DFT results

Sr3InP3 (space group Pnma) / perturbation theory (r²SCAN) / ε∞ (AMSET input): 7.9
CdSbS2Cl (space group Pnma) / r²SCAN+rVV10 / formation enthalpy: -0.77 eV/atom
V3Te2 (space group I4/mmm) / r²SCAN+rVV10 / largest atom-resolved magnetic moment: 1.40 Bohr magnetons / saturation magnetisation μ_0M_s: 0.10 T / magnitude of the spin polarization at the Fermi level: 5 % / energy advantage of parallel spin alignment over the best alternative arrangement: -21 meV per magnetic atom
KBaBAs2O8 (space group Cc) / r²SCAN, static, by perturbation theory / directional maximum of static d_SHG for like polarizations: 1.87 pm/V / d_powder(ω = 0): 1.12 pm/V